Relaxed structures from a DFT study of FeCp2 adsorbed on hydroxylated α-Al2O3(0001), with 15.3 bridging OH per nm²

They can include metastable forms and reference structures, such as a clean host or a free molecule. Learned potentials proposed many of the starting structures, and made any amorphous part.

A slab (Al49C10FeH31O84), relaxed in r2SCAN+rVV10 with the first 35 atoms held:
175
Lattice="12.5758 0 0 -6.2879 10.891 0 0 0 28" pbc="T T F"
Al 0.001 0 5
Al 8.085 1.556 5
Al 3.594 3.112 5
Al -0.897 4.668 5
Al 7.187 6.224 5
Al 2.696 7.78 5
Al -1.796 9.335 5
O 11.002 0.59 5.137
O 1.299 1.069 5.137
O 3.871 1.453 5.137
O 6.511 2.146 5.137
O 9.383 2.625 5.137
O -0.621 3.009 5.137
O 2.019 3.702 5.137
O 4.892 4.181 5.137
O 7.464 4.565 5.137
O -2.472 5.258 5.137
O 0.401 5.737 5.137
O 2.972 6.121 5.137
O 5.612 6.814 5.137
O -4.091 7.293 5.137
O -1.519 7.677 5.137
O 1.121 8.369 5.137
O 3.994 8.848 5.137
O 6.565 9.233 5.137
O -3.37 9.925 5.137
O -0.498 10.404 5.137
O 2.074 10.789 5.137
Al 5.391 1.038 6.002
Al 0.899 2.594 6.002
Al 8.984 4.149 6.002
Al 4.492 5.705 6.002
Al 0.001 7.261 6.002
Al -4.49 8.817 6.002
Al 3.594 10.373 6.002
Al 2.696 0.519 6.281
Al 10.78 2.075 6.281
Al 6.289 3.631 6.281
Al 1.797 5.187 6.281
Al -2.694 6.742 6.281
Al 5.39 8.298 6.281
Al 0.899 9.854 6.281
O 4.275 0.065 7.28
O 6.789 0.559 7.278
O 9.598 0.933 7.279
O -0.216 1.622 7.28
O 2.297 2.115 7.278
O 5.107 2.489 7.278
O 7.869 3.177 7.281
O 10.382 3.671 7.279
O 0.615 4.045 7.279
O 3.377 4.732 7.281
O 5.891 5.226 7.278
O 8.699 5.601 7.279
O -1.114 6.289 7.281
O 1.399 6.782 7.279
O 4.208 7.156 7.279
O 6.97 7.845 7.281
O -3.092 8.338 7.278
O -0.283 8.711 7.279
O 2.479 9.4 7.28
O 4.992 9.894 7.278
O -4.774 10.268 7.279
Al -1.795 9.334 8.149
Al 0.001 0 8.15
Al 8.086 1.554 8.151
Al 3.595 3.11 8.151
Al -0.897 4.666 8.151
Al 7.187 6.222 8.151
Al 2.697 7.778 8.152
Al 5.388 1.038 8.611
Al 0.896 2.595 8.612
Al 8.98 4.15 8.612
Al 4.489 5.706 8.613
Al -0.001 7.261 8.612
Al -4.494 8.817 8.611
Al 3.592 10.373 8.612
O 8.361 0.121 9.464
O 11.186 0.481 9.466
O 1.112 0.965 9.466
O 3.869 1.676 9.461
O 6.694 2.034 9.468
O 9.197 2.521 9.466
O -0.622 3.232 9.466
O 2.202 3.59 9.47
O 4.706 4.075 9.467
O 7.462 4.788 9.464
O -2.288 5.145 9.468
O 0.214 5.632 9.468
O 2.971 6.343 9.465
O 5.796 6.701 9.467
O 8.3 7.188 9.466
O -1.521 7.899 9.464
O 1.305 8.256 9.468
O 3.807 8.741 9.464
O 6.564 9.456 9.464
O -3.188 9.812 9.469
O -0.683 10.297 9.463
Al 2.696 0.518 10.386
Al 10.779 2.073 10.387
Al 6.289 3.629 10.39
Al 1.799 5.185 10.389
Al -2.694 6.74 10.387
Al 5.39 8.297 10.391
Al 0.902 9.852 10.387
Al 12.557 0.017 10.72
Al 8.061 1.576 10.721
Al 3.573 3.132 10.723
Al -0.92 4.688 10.722
Al 7.164 6.243 10.721
Al 2.675 7.799 10.724
Al -1.815 9.352 10.718
O 6.936 0.443 11.607
H 4.835 0.602 11.631
O 9.602 1.103 11.572
O -0.421 1.542 11.629
O 2.451 1.998 11.608
O 5.113 2.654 11.567
O 7.661 3.097 11.628
O -2.045 3.556 11.611
O 0.62 4.211 11.574
O 3.17 4.652 11.63
O 6.038 5.113 11.609
O 8.706 5.768 11.568
O -1.321 6.21 11.629
O 1.55 6.666 11.613
H -0.568 6.825 11.649
O 4.216 7.325 11.572
O 6.769 7.768 11.621
O -2.942 8.226 11.614
H 7.521 8.386 11.623
O -0.276 8.876 11.567
O 2.272 9.321 11.626
O 5.129 9.783 11.591
H 3.026 9.935 11.649
O -4.768 10.445 11.577
O -2.208 10.879 11.616
H 0.333 2.156 11.651
H 8.413 3.713 11.65
H 3.924 5.265 11.654
H 7.323 0.163 12.44
H 2.856 1.705 12.428
H -1.649 3.274 12.438
H 6.42 4.829 12.442
H 1.951 6.384 12.439
H -2.543 7.936 12.438
H 9.748 1.375 12.478
H 5.277 2.888 12.48
H 0.778 4.497 12.474
H 8.872 6.024 12.474
H 4.387 7.573 12.48
H -0.1 9.128 12.473
H 5.439 9.534 12.464
H -4.629 10.712 12.488
H 12.134 0.519 13.748
H 3.553 0.064 13.818
H 7.147 9.024 13.774
H 2.156 2.351 14.277
C 6.761 9.557 14.632
C 6.063 10.808 14.621
C 3.239 0.446 14.783
C 2.515 1.656 15.023
Fe 1.475 0.058 15.725
C 12.048 0.256 15.974
C 6.888 9.134 15.989
C -2.822 10.71 16.045
H -2.323 9.765 16.201
H 11.551 1.156 16.305
H 7.391 8.242 16.329
C 2.3 1.772 16.429
C 6.27 10.116 16.818
H 1.758 2.564 16.923
C 2.888 0.637 17.061
H 6.226 10.098 17.897
H 2.87 0.419 18.117
